{"compound": "Mg2 Mo1 O6 V1", "space_group": "P21/c, monoclinic", "method": "r²SCAN", "ΔH_f [eV/atom]": -2.54}
{"compound": "Cr3PtN", "space_group": "Pm-3m", "method": "GGA-PBE", "ΔH_f [eV/atom]": -0.38}
{"compound": "Cr3 Lu2 O12", "space_group": "I-4, tetragonal", "system": "non-spin-polarized", "method": "r2SCAN+U", "ΔH_f [eV/atom]": -2.30}
{"compound": "I6 Rb2 Tc1", "space_group": "Fm-3m, cubic", "method": "r²SCAN", "ΔH_f [eV/atom]": -0.95}
{"compound": "ilmenite NaSbO3", "space_group": "R-3, rhombohedral", "method": "r2SCAN+rVV10", "ΔH_f [eV/atom]": -1.84}
{"compound": "Cu1 N1 Ti2", "space_group": "P63/mmc, hexagonal", "method": "r²SCAN", "ΔH_f [eV/atom]": -0.99}
{"compound": "Rb1 Sb1 Zn1", "space_group": "P-6m2, hexagonal", "method": "GGA-PBE", "ΔH_f [eV/atom]": -0.39}
{"compound": "Na2BeSi3", "space_group": "Pmma", "method": "r2SCAN+rVV10", "ΔH_f [eV/atom]": 0.01}